An O atom (neighbours Ga at 1.85 Å (which has 4 O), Ga at 1.90 Å (3 O), Zn at 2.27 Å (5 O), In at 2.36 Å (5 O); 2.69 Å from the defect) at an O vacancy (charge +1; the missing O was bonded to 2 In and 1 Ga; nearest metals Ga at 1.9 Å, In at 2.1 Å, In at 3.0 Å, Ga at 3.7 Å and Ga at 3.7 Å) in a-InGaZnO4 was studied in LAK on r²SCAN geometries (remark: not checked against measurements; a learned potential made the glass; it may ionize in a larger cell; this form is never the stable one in HSE06), where its A_iso(¹⁷O) equals -130 MHz, its principal value of A(¹⁷O) with the smallest magnitude equals -116 MHz, its intermediate-magnitude ¹⁷O A-tensor principal component equals -117 MHz and its largest-magnitude principal component of the oxygen-17 hyperfine interaction equals -156 MHz.